Calculated properties

Calculations on Na2KS3 [Amm2] (+0.75% uniaxial strain along [100]) with vdW-DF-cx yield an electron effective mass of 0.50 m₀.

With PBE, we obtain for Ge3Hf3N8 [P-6] an electron effective mass of 0.33 m₀.

With GFN1-xTB (tight binding), we obtain for trigonal GeSi4C5 [No. 156] (under biaxial strain of +1% in the (0001) plane, other dimensions fixed) an electron effective mass of 0.54 m₀.

Calculations on Mg3SeTe2 [P3m1] with MS2 yield an electron effective mass of 0.23 m₀.

Calculations on W2Mo2Se7Te [P3m1] with LDA yield an electron effective mass of 0.52 m₀.

With PBEsol, we obtain for monoclinic Sc2GeSiO7 [No. 8] (under biaxial strain of +1.6% in the (001) plane, other dimensions fixed) an electron effective mass of 2.19 m₀.

With r2SCAN, we obtain for rhombohedral Be2Zn3S3Se2 [No. 160] (remark: doubtful) an electron effective mass of 0.40 m₀.

Calculations on orthorhombic Y3NbO7 [No. 65] with GLLB-SC (remark: doubtful) yield an electron effective mass of 1.07 m₀.